Simulation summary

Q: What does PBEsol give for neutral antisite Pt on the Si sublattice (Pt_Si) (4-fold site) in hexagonal Pt₂Si₃ [P6₃/mmc] (30 atoms per supercell)?
A: The D(E) averaged from about 0.4 eV below to about 0.4 eV above EF is 0.286 states/eV per atom.

Task: estimate the LDA result for substitutional Al on the Si site (Al_Si) (site 3 of 3) in trigonal TaSiC₂ [P3m1] (1/9 substitution).
Answer: D(E) averaged from about 0.4 eV below to about 0.4 eV above EF 0.310 states/eV per atom